DFT results

We ran DFT (r2SCAN) on rhombohedral Ba2CaAl2O6 [R-3m] and found that its crystallographic density Dx is 4.47 g/cm³, its decomposition energy ΔEd (compound minus competing phases) is 25 meV/atom and its cohesive energy is 5.96 eV atom⁻¹. We ran DFT (r2SCAN) on cubic ScZrRu2 [Fm-3m] and found that its crystallographic density Dx is 8.39 g/cm³, its decomposition energy ΔEd (compound minus competing phases) is -10 meV/atom, its cohesive energy is 6.28 eV atom⁻¹ and its DOS at EF is 0.39 per eV per atom. We ran DFT (r2SCAN) on LiNbIr6 [Fm-3m] and found that its crystallographic density Dx is 18.20 g/cm³, its decomposition energy ΔEd (compound minus competing phases) is 158 meV/atom, its cohesive energy is 6.63 eV atom⁻¹ and its DOS at EF is 0.99 per eV per atom. When trigonal Pd2HfS6 [P-3m1] is calculated with r²SCAN+rVV10, the crystallographic density Dx is 5.26 g/cm³, the decomposition energy ΔEd (compound minus competing phases) is 88 meV/atom and the cohesive energy is 4.53 eV atom⁻¹. When monoclinic Hg2Ni3TeO8 [P2/c] is calculated with r²SCAN+U, the crystallographic density Dx is 7.22 g/cm³ and the decomposition energy ΔEd (compound minus competing phases) is 26 meV/atom. We ran DFT (r2SCAN) on CaCeN2 [I41/amd] and found that its crystallographic density Dx is 5.53 g/cm³, its decomposition energy ΔEd (compound minus competing phases) is -143 meV/atom and its cohesive energy is 5.43 eV atom⁻¹. We ran DFT (r2SCAN) on MgAu2O4 [C2/c] and found that its crystallographic density Dx is 9.59 g/cm³, its decomposition energy ΔEd (compound minus competing phases) is -19 meV/atom and its cohesive energy is 3.82 eV atom⁻¹. When hexagonal SrHg3Ti4O12 [P6_3/mcm] is calculated with DFT (r2SCAN), the crystallographic density Dx is 6.44 g/cm³, the decomposition energy ΔEd (compound minus competing phases) is 80 meV/atom and the cohesive energy is 5.20 eV atom⁻¹. When trigonal Mg4HgCd4S9 [P3m1] is calculated with DFT (r2SCAN), the crystallographic density Dx is 3.94 g/cm³, the decomposition energy ΔEd (compound minus competing phases) is 25 meV/atom and the cohesive energy is 3.23 eV atom⁻¹. Experiment gives Al2O3 (α (corundum), R-3c) a density of 3.97 g/cm³ (298 K). Experiment gives Al2O3 (α, R-3c) a cohesive energy of 3052 kJ/mol (0 K, from formation enthalpies). We ran DFT (r2SCAN) on Al2O3 [C2/m] and found that its crystallographic density Dx is 2.58 g/cm³ and its cohesive energy is 6.38 eV atom⁻¹. When Sn3As2 [R-3m] is calculated with optB86b-vdW, the crystallographic density Dx is 6.52 g/cm³, the decomposition energy ΔEd (compound minus competing phases) is 9 meV/atom and the DOS at EF is 0.31 per eV per atom. We ran r²SCAN+rVV10 on monoclinic ordered Mg0.5Zn0.5GeAs2 [Pc] and found that its crystallographic density Dx is 4.75 g/cm³, its decomposition energy ΔEd (compound minus competing phases) is 24 meV/atom and its cohesive energy is 3.25 eV atom⁻¹. We ran r²SCAN+rVV10 on orthorhombic HfGeSe3 [Pnma] and found that its crystallographic density Dx is 6.24 g/cm³, its decomposition energy ΔEd (compound minus competing phases) is 14 meV/atom and its cohesive energy is 4.78 eV atom⁻¹. When tetragonal ordered Rb0.5K0.5BiO3 [P4/mmm] is calculated with DFT (r2SCAN), the crystallographic density Dx is 7.05 g/cm³, the decomposition energy ΔEd (compound minus competing phases) is 79 meV/atom, the cohesive energy is 3.52 eV atom⁻¹ and the DOS at EF is 0.42 per eV per atom. We ran DFT (r2SCAN) on delta-Sb2Te and found that its crystallographic density Dx is 6.22 g/cm³, its cohesive energy is 2.52 eV atom⁻¹ and its DOS at EF is 0.047 per eV per atom. When BaSrGa3 [Cmcm] is calculated with DFT (r2SCAN), the crystallographic density Dx is 4.84 g/cm³, the decomposition energy ΔEd (compound minus competing phases) is 20 meV/atom, the cohesive energy is 3.01 eV atom⁻¹ and the DOS at EF is 0.69 per eV per atom.